First-principles data

When Ba2MgTe3 in Pnma is calculated with DD-RSH-CAM with spin-orbit coupling, the calculated bandgap difference (lowest direct − fundamental, DD-RSH-CAM) is 0.00 eV.

When sulfuryl fluoride (SO2F2) in P41212 is calculated with DD-RSH-CAM, the calculated bandgap difference (lowest direct − fundamental, DD-RSH-CAM) is 0.20 eV.

We ran DD-RSH-CAM with spin-orbit coupling on Al5Sb3Te3 in Pmm2 and found that its calculated bandgap difference (lowest direct − fundamental, DD-RSH-CAM) is 0.06 eV.

When Mg2Sn2As3P in C2 is calculated with DD-RSH-CAM with spin-orbit coupling, the calculated bandgap difference (lowest direct − fundamental, DD-RSH-CAM) is 0.00 eV.

When RhSbTe in P213 is calculated with DD-RSH-CAM with spin-orbit coupling, the calculated bandgap difference (lowest direct − fundamental, DD-RSH-CAM) is 0.27 eV.

When calcite-type scandium borate in R-3c is calculated with DD-RSH-CAM, the calculated bandgap difference (lowest direct − fundamental, DD-RSH-CAM) is 0.03 eV.

We ran DD-RSH-CAM with spin-orbit coupling on GeAs2Se4 in R-3m and found that its calculated bandgap difference (lowest direct − fundamental, DD-RSH-CAM) is 0.06 eV.

When ZnAlPSe in R3m is calculated with DD-RSH-CAM with spin-orbit coupling, the calculated bandgap difference (lowest direct − fundamental, DD-RSH-CAM) is 0.43 eV.

When ordered Mg0.75Cd0.25Te in P-43m is calculated with DD-RSH-CAM with spin-orbit coupling, the calculated bandgap difference (lowest direct − fundamental, DD-RSH-CAM) is 0.00 eV.

We ran DD-RSH-CAM with spin-orbit coupling on Cs4MgBr6 in R-3c and found that its calculated bandgap difference (lowest direct − fundamental, DD-RSH-CAM) is 0.00 eV.

When chalcopyrite lithium indium selenide in I-42d is calculated with DD-RSH-CAM with spin-orbit coupling, the calculated bandgap difference (lowest direct − fundamental, DD-RSH-CAM) is 0.00 eV.

When ordered ZnSe0.2S0.8 in I-4m2 is calculated with DD-RSH-CAM with spin-orbit coupling, the calculated bandgap difference (lowest direct − fundamental, DD-RSH-CAM) is 0.00 eV.

When Li2BaSnS4 in I-42m is calculated with DD-RSH-CAM with spin-orbit coupling, the calculated bandgap difference (lowest direct − fundamental, DD-RSH-CAM) is 0.00 eV.

When ZnGaAsS in Pmn21 is calculated with DD-RSH-CAM with spin-orbit coupling, the calculated bandgap difference (lowest direct − fundamental, DD-RSH-CAM) is 0.03 eV.

When CdZnGe2As4 in I-4 is calculated with DD-RSH-CAM with spin-orbit coupling, the calculated bandgap difference (lowest direct − fundamental, DD-RSH-CAM) is 0.00 eV.

We ran DD-RSH-CAM with spin-orbit coupling on CdHfO3 in Pnma and found that its calculated bandgap difference (lowest direct − fundamental, DD-RSH-CAM) is 0.00 eV.

We ran DD-RSH-CAM with spin-orbit coupling on Ag2CdSiTe3Se in Cm and found that its calculated bandgap difference (lowest direct − fundamental, DD-RSH-CAM) is 0.00 eV.

We ran DD-RSH-CAM with spin-orbit coupling on Sr3ZnNb2O9 in P-3m1 and found that its calculated bandgap difference (lowest direct − fundamental, DD-RSH-CAM) is 0.28 eV.

When CuNiSbS3 in P212121 is calculated with DD-RSH-CAM with spin-orbit coupling, the calculated bandgap difference (lowest direct − fundamental, DD-RSH-CAM) is 0.12 eV.

We ran DD-RSH-CAM with spin-orbit coupling on HP-Bi2O3 in P31c and found that its calculated bandgap difference (lowest direct − fundamental, DD-RSH-CAM) is 0.00 eV.